Computed values

When Fe3MoO6 [R-3, rhombohedral] is calculated with r2SCAN+U, the computed least direct gap is 1.73 eV.
We ran r²SCAN on CsRbO [Imma, orthorhombic] and found that its density is 3.90 g/cm³ and its cohesive energy is 2.49 eV/atom.